{"formula": "Cs4PF", "sg": "Pmn21", "case": "(001) biaxial strain, ε_∥ = +4.5%, ε_⊥ = 0", "xc": "DFT (PBEsol)", "nearest-neighbor distance averaged over all atoms [Å]": 3.096, "minimum first-shell distance around P [Å]": 3.474, "distance from P to its farthest first-shell neighbor [Å]": 3.783}
{"formula": "ZrTiSi2", "sg": "Pmmn", "xc": "RPBE", "formation energy per atom [eV atom⁻¹]": -0.5}